We ran r2SCAN+rVV10 on a C atom (bonded to 3 H and C; 2.6 Å above the adsorbate-free surface's top heavy atom) of intact adsorbed AlEt2Cl on OH-terminated α-cristobalite SiO$_{2}$(101) bearing 4.9 single Si–OH groups per square nanometer (θ = 0.61 nm⁻²) and found that its d(C–H) is 1.09 Å and its bonded C–C distance is 1.54 Å. When $\mathrm{Y_{La}}$–$\mathrm{Sr_{La}}$ in hexagonal La$_{2}$O$_{3}$ (charge 0, spin 1/2, about C1 symmetry, nucleus: La with 7 O at 2.32 to 2.79 Å, 4.77 Å from the atom with the most spin) is calculated with r2SCAN on HSE06 geometries (remark: a lower, rearranged state exists; the isotropic part lacks core polarization), the A$_{iso}$(¹³⁹La) is 7.82 MHz and the anisotropic ¹³⁹La hyperfine coupling constant b (A∥ = a + 2b) is 5.62 MHz. When Ru migration by the vacancy mechanism in TaN (space group P-62m) (on Ta's site, paired with a vacancy of Ta) is calculated with DFT (r2SCAN) (remark: this method missed its lab check; may not be converged with the cell's size), the activation energy for diffusion with a frozen-in vacancy concentration is 3.52 eV. We ran PBEsol on HSE06 geometries on Sr on Ga's site in beta-Ga2O3 (space group C2/m) (charge +2, spin 3/2, on the Ga site with 6 O at a mean 2.00 Å, about Cs symmetry, nucleus: Ga with 4 O at 1.81 to 1.87 Å, 3.89 Å from the atom with the most spin, mean of 2 alike) (remark: a lower, rearranged state exists; a state with opposed spins is lower; the ground state is unsure) and found that its atomic spin population (Voronoi partitioning) is -0.001 electrons. We ran HSE06 on r2SCAN geometries on a Ga atom (bonded to 4 O at 1.81 to 1.92 Å) in amorphous In-Ga oxide (In:Ga = 1:5) (defect-free, quenched sample 8) (remark: such values missed their lab check; a learned potential made the glass) and found that its quadrupole interaction constant C_Q of the ⁷¹Ga nucleus is 21.8 MHz. We ran rev-vdW-DF2 on the saddle point for O migration into the Co/Si-terminated (100) surface of CoSi (O overlayer of 5.1 nm⁻² (4/cell), least-bound adatom between its lowest-energy sites at depth ≤ 2.15 Å and at 2.15–4.3 Å, the rest remaining on the surface) (remark: magnetic, but relaxed without spin) and found that its frozen-host vibration frequency of the oxygen atom for the softer of its two modes transverse to the path is 344 cm^-1 and its O vibrational frequency (higher of two transverse modes, frozen lattice) is 740 cm^-1. We ran DFT (r2SCAN) on O substituting for P at the In core of the full 60° dislocation in InP (space group F$\bar{4}$3m) (Burgers vector 1/2⟨110⟩, line along ⟨110⟩, glide plane (111), core structure: glide set, with a 5/7 ring and a single period, one defect per 16.7 Å of line) (remark: this method missed its lab check in Si; includes the potential of a charged line, which depends on the cell) and found that its segregation energy to the dislocation for charge state +1, sign chosen so that positive means attraction is 0.75 eV. We ran LAK on r2SCAN+rVV10 geometries on 2H-MoTe2 (P63/mmc) with F on 6.25% of the Te sites (1.6×10²¹ cm⁻³) (bulk layered crystal, periodic array of neutral dopants, at the undoped r2SCAN+rVV10 lattice, site symmetry 3m, no spin-orbit coupling) (remark: not checked against measurements; another form is close in energy, and other methods may prefer it) and found that its theoretical doping-induced band gap change between the host-like band edges is 0.317 eV. When the reaction Ta(CH3)3Cl2* + Al* → Ta(CH3)3Cl* + AlCl* on Al-terminated Al3Ta(110) precovered with 17.2 Al per nm² (1.4 nm² cell) is calculated with RPBE//rev-vdW-DF2 (remark: a lower path, on which other bonds change too, may exist), the E$_{a}$ relative to separately adsorbed reactants is 0.98 eV. We ran PBEsol on HSE06 geometries on $\mathrm{Mn_{Zn}}$ in B4 ZnO (charge 0, spin 5/2, about C3v symmetry, nucleus: O with 3 Zn at 1.96 to 1.97 Å and 1 Mn at 2.04 Å, 2.04 Å from the atom with the most spin) and found that its ¹⁷O isotropic hyperfine coupling constant is -7.32 MHz, its uniaxial hyperfine constant b of the oxygen-17 nucleus (A∥ = a + 2b) is -0.64 MHz, its ¹⁷O NQCC is 1.29 MHz and its atomic spin population (Voronoi partitioning) is 0.092 electrons. When an O atom (in C2H3O2; bonded to C, and to C of the surface; one of 2 alike) of reacted acetic acid (split into C2H3O2 (on C) and H (on C)) on unpassivated diamond (100) 2×1 with symmetric dimers (θ = 0.99 nm⁻²) is calculated with r2SCAN on r2SCAN+rVV10 geometries (remark: other products may be lower), the initial-state Bader charge of O (no core hole) is -0.99 e, the final-state Bader charge of O, including the core-hole charge is -0.60 e, the ΔN$_{Bader}$ of the adsorbate (core-hole state minus ground state, overestimates charge transfer) is 0.47 and the initial-state O 1s CLS range over like atoms (max − min) is 0.26 eV. We ran DFT (r2SCAN) on a freestanding [110]-oriented nanowire, 0.65 nm in diameter, of Pt$_{2}$Si (space group I4/mmm) (12 atoms per unit cell, composition Pt$_{8}$Si$_{4}$) (remark: not checked against measurements; partly reconstructed from the ideal cut) and found that its energy ΔE above the bulk crystalline phase (T = 0 K) is 1.054 eV per atom and its excess energy normalized by the nominal surface area at 0 K is 1.77 J/m2. We ran LAK on r2SCAN geometries on a Zn atom (bonded to 4 O; 3.59 Å from the defect) at an O vacancy holding one H (charge -1; as H on metal; the missing O was bonded to 1 Ga and 2 Zn; nearest metals Ga at 1.8 Å, Zn at 1.9 Å, Zn at 2.5 Å, Ga at 2.9 Å and Zn at 3.4 Å) in amorphous In-Ga-Zn oxide (In:Ga:Zn = 1:3:6) (remark: such values missed their lab check; a learned potential made the glass; it may ionize in a larger cell; metals trap two of the electrons, and in HSE06 such forms are almost never as stable as charge +1) and found that its C_Q(⁶⁷Zn) is -17.5 MHz. When BH3 adsorbed on Mo(110) precovered with 2.3 acac per nm² (1.75 nm² cell, acac: acetylacetonate) is calculated with rev-vdW-DF2 (remark: the layer has a lower arrangement that the search missed), the Bader net charge Q$_{ads}$ is -0.74 e, the adsorption-induced work function shift Δφ is -0.05 eV and the largest harmonic frequency of the adsorbed species is 2106 cm^-1. When Ca on Hf's site next to a vacancy of O in monoclinic HfO2 (space group P21/c) (on the O site with 3 Hf neighbours at a mean 2.08 Å, net spin 1 μB at charge +1 and 0 μB at charge 0) is calculated with DD-r2SCAN (remark: one charge is never the lowest (negative U)), the ΔQ (+1/0) is 3.28 amu^½ Å and the largest atom displacement on changing charge state, +1/0 is 0.24 Å. We ran LDA + Kubo-Greenwood on PBEsol geometries on randomly placed Sn atoms on Si sites in NiSi (space group Pnma) (6.2 per 100 lattice sites, or 12% of the Si sites, atoms at rest, averaged over directions) (remark: the extrapolation to zero broadening is over 20% unsure) and found that its residual resistivity ρ$_{0}$ is 14.4 μΩ cm and its residual resistivity per unit defect concentration is 2.3 μΩ cm per % of sites. When the near-interface arsenic dangling bond (backed by two gallium atoms and one aluminum atom) in a stack of Al$_{2}$O$_{3}$ on arsenic-terminated GaAs(001) (1.0 Å into the GaAs from interface 2, the lower As-terminated (001) face of GaAs against Al2O3, total charge 0, reaction: As-H + H2O → As-OH + H2) is calculated with DFT (r2SCAN) (remark: one path at one site in one model; not checked against measurements), the energy of reaction (final minus initial state) is -0.22 eV. We ran RPBE//rev-vdW-DF2 on the reaction Rh(EtCp)(chd)* + H* → Rh(chd)* + EtCpH* on Rh(211) (EtCpH: 1-ethylcyclopentadiene, chd: 1,3-cyclohexadiene) (remark: this method puts whole depositions too far uphill; an adsorbate's ring lies on the surface, and has nearly left its metal) and found that its surface reaction energy ΔE, each adsorbate in its own cell is -1.70 eV. We ran HSE06-D3(BJ)//r2SCAN+rVV10 on the ligand transfer Cl* + Hacac → acac* + HCl, which hands acac to a top Pd atom (originally bonded to 4 Cl) on α-PdCl2(110) (1.55 nm² cell) (remark: r2SCAN+rVV10 missed its lab check on barriers; a lower path may exist; the saddle may be that of another motion) and found that its intrinsic barrier from the adsorbed state is 2.79 eV, its E$_{TS}$ − E$_{separated}$ reactants is 2.09 eV and its E$_{TS}$ − E$_{intermediate}$ for the reverse step is 0.02 eV. When the reaction Ru(Me-amd)2(CO)2(g) + 1/2 O2(g) → Ru(s) + 2 CH3NC(CH3)NCH2(g) + 2 CO(g) + H2O(g) (Me-amd: N,N'-dimethylacetamidinate) is calculated with optB88-vdW//rev-vdW-DF2 (remark: this method missed its lab check, putting depositions too far uphill), the ΔE$_{rxn}$ (electronic) is 2.25 eV, the Δ$_{r}$G at 200 °C, p$_{i}$ = 1 bar for every gas is -0.58 eV, the Δ$_{r}$G at 300 °C, p$_{i}$ = 1 bar for every gas is -1.11 eV and the Δ$_{r}$G at 400 °C, p$_{i}$ = 1 bar for every gas is -1.63 eV. When Pt(MeCp)Me3 adsorbed on Si(111), with one Cl on each top Si atom (molecular adsorption, coverage 0.87 nm⁻²) is calculated with HSE06-D3//r2SCAN+rVV10 (remark: not checked against measurements), the E$_{ads}$ (negative for stable adsorption) is -0.55 eV. We ran DFT (r2SCAN) on a Ga atom (bonded to 5 O; to 6 O without the defect; 2.01 Å from the defect) at an O vacancy (charge +2; the missing O was bonded to 2 In and 1 Ga; nearest metals Ga at 2.0 Å, In at 2.1 Å, In at 2.5 Å, In at 3.0 Å and In at 3.2 Å) in amorphous In-Ga mixed oxide with a molar In-to-Ga ratio of 1:2 (remark: not checked against measurements; a learned potential made the glass; without the cell's charged background, about 0.2 eV higher per unit of positive charge; with the core hole its sign may differ) and found that its Ga 1s binding energy shift in the initial-state approximation, relative to the Ga mean in the pristine film is 0.17 eV and its Ga 1s binding energy shift without final-state effects, relative to the same atom in the absence of the defect is 0.45 eV. When the reaction HN(CH3)2* → N(CH3)2* + H* on Al-terminated γ-TiAl(110) precovered with 8.8 C per nm² (1.37 nm² cell) is calculated with harmonic transition-state theory on RPBE//rev-vdW-DF2 (remark: the layer has a lower arrangement that the search missed; the surface itself rearranges; counts from the reactant's rearranged layer; may include a further rebuilding of the surface; the layer is metastable; any barrier to entering the layer is left out), the log10(s$_{r}$) at 300 °C, with s$_{r}$ the reactive sticking coefficient without blocking by the layer is 0.0. When a Zn atom (bonded to 4 O; 2.71 Å from the defect) at an O vacancy (charge +2; the missing O was bonded to 5 Zn; nearest metals Zn at 2.3 Å, Zn at 2.3 Å, Zn at 2.4 Å, Zn at 2.6 Å and Zn at 2.7 Å) in amorphous Ga-Zn mixed oxide with a molar Ga-to-Zn ratio of 1:5 is calculated with LAK on r2SCAN geometries (remark: such values missed their lab check; a learned potential made the glass; includes a lasting rearrangement of the glass), the C_Q(⁶⁷Zn) is 31.5 MHz.